DFT results

formula	symmetry	case	method	remark	result	experimental value
free-standing 2H-phase MoSe2 monolayer with one Se atom replaced by SH	-	-	rev-vdW-DF2	such values missed their lab check	donor level (+/0) above Ev 0.99 eV; donor level (+/0) below Ec 0.50 eV; (+1/0) charge transition level relative to the vacuum level -4.54 eV; acceptor level (0/-) above Ev 1.74 eV; acceptor level (0/-) below Ec -0.25 eV; (0/-1) charge transition level relative to the vacuum level -3.79 eV	-
cubic boron nitride	-	magnesium interstitial	HSE06	a lower state may be missing; the host's gap may be too narrow; this method missed its lab check	double donor level (2+/+) above Ev 3.58 eV; double donor level (2+/+) below Ec 2.21 eV; donor level (+/0) above Ev 4.25 eV; donor level (+/0) below Ec 1.54 eV	-
tetragonal BaTiO3	P4mm	Sb on Ti's site	HSE06	the perfect host is probably unstable at 0 K; a charge may not be stable; the host's gap is unsure; this method missed its lab check	donor level (+/0) above Ev 3.14 eV; donor level (+/0) below Ec 0.23 eV; acceptor level (0/-) above Ev 3.28 eV; acceptor level (0/-) below Ec 0.09 eV	-
monolayer 1T-SnS2 (free-standing) containing CH_S	-	-	r²SCAN+rVV10+SOC	such values missed their lab check	double donor level (2+/+) above Ev -0.27 eV; double donor level (2+/+) below Ec 2.23 eV; (+2/+1) charge transition level relative to the vacuum level -7.38 eV; transition level (+/-) above Ev 0.78 eV; transition level (+/-) below Ec 1.17 eV; (+1/-1) charge transition level relative to the vacuum level -6.33 eV	-
4H-carborundum	-	boron interstitial, net spin 0 μB at charge +3 and 1 μB at charge +2, in a metastable form at charge +2	DD-r²SCAN	-	triple donor level (3+/2+) above Ev 1.49 eV; triple donor level (3+/2+) below Ec 2.01 eV	-
HfO2 (hafnium dioxide)	Pca2_1, orthorhombic	arsenic substituting for oxygen, on the 4a site with 3 Hf + 1 O neighbours at a mean 2.21 Å	DD-RSH-CAM	an unsure finite-size correction; this method missed its lab check	transition level (5+/3+) above Ev 3.07 eV; transition level (5+/3+) below Ec 4.04 eV	-
diamond cubic elemental silicon	-	defect pair of a substitutional selenium impurity and a substitutional selenium impurity, net spin 0 μB at charge +2 and 1 μB at charge +1	DD-r²SCAN	-	double donor level (2+/+) above Ev 0.69 eV; double donor level (2+/+) below Ec 0.46 eV	-
intralayer S interstitial in free-standing monolayer GaS	-	-	dielectric-dependent range-separated hybrid r²SCAN	the defect holds the carrier little better than the perfect sheet does; one charge is never the lowest in HSE06 (negative U); a charge is only barely stable; such values missed their lab check	double donor level (2+/+) above Ev 0.39 eV; double donor level (2+/+) below Ec 3.90 eV; (+2/+1) charge transition level relative to the vacuum level -6.94 eV	-
hexagonal lanthanum(III) oxide	-	chromium substituting for lanthanum	r²SCAN with HSE06 band edges	less sure for a partly filled d or f shell; r2SCAN misplaces the host's 4f levels; the host's gap may be too narrow; this method missed its lab check	triple donor level (3+/2+) above Ev 1.41 eV; triple donor level (3+/2+) below Ec 3.87 eV; double donor level (2+/+) above Ev 1.67 eV; double donor level (2+/+) below Ec 3.62 eV	-
wurtzite gallium mononitride	-	defect pair of scandium substituting for gallium and a missing nitrogen atom, net spin 1 μB at charge +2 and 0 μB at charge +1	HISS	this method missed its lab check	double donor level (2+/+) above Ev 0.82 eV; double donor level (2+/+) below Ec 3.24 eV	-
rhombohedral germanium(II) telluride	-	zinc interstitial	DD-RSH-CAM	a lower state may be missing; spin-orbit coupling matters here, and is left out; this method missed its lab check	transition level (2+/0) above Ev 0.34 eV; transition level (2+/0) below Ec 0.21 eV	-
3R-molybdenum(IV) sulfide	R3m, rhombohedral	hafnium substituting for molybdenum	G0W0@r²SCAN + r²SCAN+rVV10 relaxation energies	spin-orbit coupling matters here, and is left out; less sure for a partly filled d or f shell; not converged with the cell's size; not checked against measurements	double acceptor level (-/2-) above Ev 0.69 eV	-
substitutional nitrogen impurity (N_O) in amorphous In-Ga-Zn-O of composition In:Ga:Zn = 2:3:1	-	at an O site originally bonded to Ga at 1.84 Å, Ga at 1.85 Å, In at 2.16 Å	HSE06	a learned potential made the glass; not checked against measurements, and a related check on crystals missed; one site in one model	transition level (+/-) above Ev 1.35 eV	-
wurtzite aluminium nitride	-	defect pair of oxygen substituting for nitrogen and a missing nitrogen atom, in its lowest form at each charge	HSE06	its two charges lie on unlike sites or axes; not checked against measurements	acceptor level (0/-) above Ev 4.73 eV; d(ET − EV)/dp, 0/-1 level 13 meV/GPa; d[EC − ε(0/-1)]/dP 30 meV/GPa	-
zincblende cadmium(II) sulfide	F-43m, cubic	arsenic interstitial	G0W0@r²SCAN + r²SCAN relaxation energies	a lower state may be missing; a charge may not be stable; not converged with the cell's size; not checked against measurements	double donor level (2+/+) above Ev 0.99 eV	-
one N atom replacing one O atom in amorphous Ga-Zn oxide (Ga:Zn atomic ratio 1:5)	-	at an O site originally bonded to Zn at 1.88 Å, Zn at 1.90 Å, Ga at 1.98 Å	r2SCAN	a learned potential made the glass; not checked against measurements, and a related check on crystals missed; one site in one model; includes a lasting rearrangement of the glass	transition level (+/-) above Ev 0.98 eV	-
interstitial N inside the layer in free-standing monolayer 2H-MoTe2	-	-	HSE06	the defect holds the carrier little better than the perfect sheet does; a charge is only barely stable; such values missed their lab check	double acceptor level (-/2-) above Ev 1.85 eV; double acceptor level (-/2-) below Ec -0.28 eV; (-1/-2) charge transition level relative to the vacuum level -3.37 eV	-
alpha-quartz silicon(IV) oxide	P3_221, trigonal	tin substituting for silicon, net spin 0 μB at charge 0 and 1 μB at charge -1	HISS	the same atoms are lower as another defect; this method missed its lab check	acceptor level (0/-) above Ev 7.14 eV; acceptor level (0/-) below Ec 1.84 eV	-
C-for-Se substitution in a freestanding 2H-phase WSe2 monolayer	-	-	rev-vdW-DF2	such values missed their lab check	acceptor level (0/-) above Ev 1.08 eV; acceptor level (0/-) below Ec 0.52 eV; (0/-1) charge transition level relative to the vacuum level -4.23 eV; double acceptor level (-/2-) above Ev 2.04 eV; double acceptor level (-/2-) below Ec -0.45 eV; (-1/-2) charge transition level relative to the vacuum level -3.27 eV	-
wurtzite beryllium monoxide	-	ruthenium interstitial	G0W0@r²SCAN + r²SCAN relaxation energies	a lower state may be missing; less sure for a partly filled d or f shell; an unsure finite-size correction; the host's gap may be too narrow; not converged with the cell's size; not checked against measurements	triple donor level (3+/2+) above Ev 2.52 eV; double donor level (2+/+) above Ev 5.94 eV; transition level (2-/4-) above Ev 9.63 eV	-
monoclinic ZrO2	P21/c	vacancy of Zr, net spin 1 μB at charge -1 and 0 μB at charge -2, in a metastable form at charge -1	DD-r²SCAN	one charge is never the lowest (negative U)	double acceptor level (-/2-) above Ev 2.39 eV; double acceptor level (-/2-) below Ec 3.62 eV	-
CuAu-ordered Ga0.5Al0.5As	-	beryllium substituting for gallium, an ordered alloy	DD-RSH-CAM + a hydrogenic model with r²SCAN's band mass	this method missed its lab check	acceptor level (0/-) above Ev 0.04 eV; acceptor level (0/-) below Ec 1.99 eV	-
N on O's site in amorphous InGaZnO4	-	at an O site originally bonded to Zn at 1.91 Å, In at 2.16 Å, In at 2.16 Å, In at 2.29 Å	r2SCAN	a learned potential made the glass; not checked against measurements, and a related check on crystals missed; one site in one model	transition level (+/-) above Ev 0.40 eV	-
zincblende gallium monoarsenide	-	chromium substituting for gallium, net spin 2 μB at charge +1 and 3 μB at charge 0	r2SCAN	may be a broken-symmetry spin state; this method missed its lab check	donor level (+/0) above Ev 0.12 eV; donor level (+/0) below Ec 0.84 eV	GaAs (F-43m): defect level above the valence band 0.4 eV (for Cr, donor, substitutional, absorption photoionization), defect level above the valence band 0.5 eV (for Cr, hole trap, donor-like, Cr3+/Cr4+ level of isolated Cr on Ga site, approximate, photocapacitance and DLTS)